First-principles data

formula, case, functional, remark, maximum depth d_max of Cl below the topmost host atom (negative above it) [Å], nearest approach of the impinging particle to any fluorine atom [Å], nearest approach of the impinging particle to any hafnium atom [Å], nearest approach of the impinging particle to any oxygen atom [Å], max. recoil KE of any O slab atom [eV], max. recoil KE of any Hf slab atom [eV]
fluorinated monoclinic HfO₂(1̄11) at a coverage of 18.3 F nm⁻², "one impact of a neutral 25 eV Cl atom, incident along the normal, aimed at a point 0.1 Å from the highest Hf atom, on a line that passes 0.54 Å from F 1.8 Å above the top and 0.10 Å from Hf at the top, slab at 0 K", r²SCAN molecular dynamics, "one trajectory, not a mean", -1.68, 1.32, 2.03, 2.23, 1.52, 1.28